hexagonal BaIrO₃ (P6₃/mmc) | r²SCAN | quadrupole coupling size (O) 6.48 MHz | highest NQR line (O) 1.94 MHz
CaAu2 (P6/mmm) | HSE06 | calculated band gap 0.00 eV
B20 FeGe | r²SCAN | formation energy 0.11 eV per atom
orthorhombic CCr₃Ge (Cmcm) | r²SCAN | mean Bader charge (Cr) 0.84 e | mean Bader charge (Ge) -0.91 e | mean Bader charge (C) -1.62 e
orthorhombic AgBiPtTe₃ (Pnma) | r²SCAN+rVV10 | plasma frequency 1.72 eV | rms Fermi velocity 4.38 ×10⁵ m/s | resistivity times mean free path 80.1 ×10⁻¹⁶ Ω m² | lowest plasma frequency 1.24 eV | highest plasma frequency 2.09 eV | resistivity times mean free path along best axis 56.7 ×10⁻¹⁶ Ω m²
tetragonal CsIK₂O (P4/mmm) | r²SCAN+rVV10 | electron density of states mass 0.38 m_e | effective density of conduction states at 300 K 5.8e+18 per cm³ | distance to the next conduction band 0.33 eV | hole mass 1.1 m_e | hole density of states mass 3.9 m_e | effective density of valence states at 300 K 1.9e+20 per cm³
Ba2Sn3Ge2 (C2/m) | r²SCAN | calculated band gap with spin-orbit coupling 0.00 eV
Li2UPuN4 (I-4m2) | r²SCAN | effective density of valence states at 300 K 1.1e+20 per cm³ | distance to the next valence band of its spin 0.05 eV | distance to the valence top of the other spin 0.59 eV
YCuSb2 (P4/nmm) | r²SCAN | resistivity times mean free path along worst axis 64.3 ×10⁻¹⁶ Ω m²
monoclinic AlAs₂Cs₃ (P2₁/c) | r²SCAN+rVV10 | mean electron effective mass 0.32 electron masses
orthorhombic AsGePt (Pbca) | r²SCAN+SOC | valence spin splitting 0.00 meV | valence spin splitting coefficient α 0.00 eV Å | conduction spin splitting 0.00 meV | conduction spin splitting coefficient α 0.00 eV Å
orthorhombic BCoTa (Pnma) | r²SCAN | formation energy -0.57 eV per atom
rhombohedral InMgRh₄Sc₂ (R3̄m) | r²SCAN | electrons per atom (filled shells, Sc 3d) 1.8 | band centre from the Fermi level (filled shells, Sc 3d) -2.39 eV | electrons per atom (filled shells, Rh 4d) 8.5 | band centre from the Fermi level (filled shells, Rh 4d) -2.24 eV | electrons per atom (filled shells, In 5s) 1.2 | band centre from the Fermi level (filled shells, In 5s) -6.29 eV
tetragonal CuIr₉V₂ (P4/mmm) | r²SCAN | absorption of a small sphere in water (400 to 700 nm) 6.6 μm²/μm³ | absorption of a small sphere in water (700 to 1350 nm) 2.2 μm²/μm³
KCd2IO6 (R3) | r²SCAN+SOC | valence spin splitting 9 meV | conduction spin splitting 0.00 meV
tetragonal Ca₂PtSi₂ (P4/mbm) | r²SCAN | volume 19.8 Å³ per atom